{"compound": "MnPd2Ga", "space_group": "I4/mmm", "system": "(100) surface, film 4.0 angstroms in thickness", "method": "r2SCAN", "surface energy γ [J/m2]": 1.40}
{"compound": "HfZr3S8", "space_group": "R-3m", "method": "TPSSh", "remark": "doubtful: it includes the strain energy of another functional's geometry", "alloy formation enthalpy from the R-3m parent compounds HfS2 and ZrS2 [meV/atom]": 0.566}
{"compound": "GaAlSb2", "space_group": "Pca21", "system": "(110) surface, film 10.6 angstroms in thickness", "method": "HSEsol", "remark": "doubtful: it includes the strain energy of another functional's geometry", "surface energy γ [J/m2]": 0.81}
{"compound": "La3PtCu", "space_group": "C2/m", "system": "(010) surface, film 8.1 angstroms in thickness", "method": "HSEsol", "work function φ [eV]": 2.90}
{"compound": "L10 VRh", "system": "(101) surface, film 6.5 angstroms in thickness", "method": "rev-vdW-DF2", "remark": "doubtful: it includes the strain energy of another functional's geometry", "surface energy γ [J/m2]": 2.65}
{"compound": "HfNiGe2", "space_group": "Pmn21", "method": "r2SCAN", "atomic volume [Å³ per atom]": 16.0}
{"compound": "TaPd5Al4", "space_group": "P4/mmm", "system": "(110) surface, film 4.2 angstroms in thickness", "method": "r2SCAN", "surface energy γ [J/m2]": 1.57}
{"compound": "Mg3IrAu2", "space_group": "P4/mmm", "system": "(110) surface, film 8.8 angstroms in thickness", "method": "PBEsol", "surface energy γ [J/m2]": 1.33}
{"compound": "Cu2Ga2TeS3", "space_group": "C2", "method": "HSE06", "remark": "doubtful: it includes the strain energy of another functional's geometry", "alloy formation enthalpy from the I-42d parent compounds CuGaTe2 and CuGaS2 [meV/atom]": 40.28}
{"compound": "CdGa2SnO6", "space_group": "C2/c", "method": "MACE-MPA-0 (machine-learned potential)", "min. optical phonon freq. at Γ (imag. as negative) [1/cm]": 59.42}
{"compound": "MgLa2N2", "space_group": "I4/mmm", "method": "r2SCAN", "length of lattice vector a [Å]": 3.766, "c lattice constant [Å]": 13.75}
{"compound": "MgLaYAl", "system": "(110) film, about 8 Å thick", "method": "MVS", "density of electronic states g(E) within roughly 0.2 eV on either side of the Fermi level [states/eV per atom]": 0.706}
{"compound": "Y2Pt3Pd3", "space_group": "Pmmm", "system": "Ag substituting for Pt (site 3 of 3), 1 in 12", "method": "MACE-MPA-0 (machine-learned potential)", "energy of substitution [eV]": 0.62}
{"compound": "NiAg2Al5", "space_group": "R3m", "system": "(11-20) surface, film 5.7 angstroms in thickness", "method": "LDA", "remark": "doubtful: the cells may differ in a second way, such as a distortion that only some of them made, so their differences needn't come from the stated change", "density of electronic states g(E) within roughly 0.2 eV on either side of the Fermi level [states/eV per atom]": 0.523}
{"compound": "InGa3As2Sb2", "space_group": "C2", "system": "neutral indium on the arsenic site (InAs), supercell size: 32 atoms, reference: pure elements", "method": "r2SCAN+SOC", "remark": "doubtful: it includes the strain energy of another functional's geometry", "formation energy [eV]": 1.87}
{"compound": "Sc4SiTe3", "space_group": "I4/mmm", "system": "phosphorus-on-tellurium substitution (PTe) (site 1 of 2), substitution level 1/15", "method": "HSE06", "density of electronic states g(E) within roughly 0.4 eV on either side of the Fermi level [states/eV per atom]": 0.343}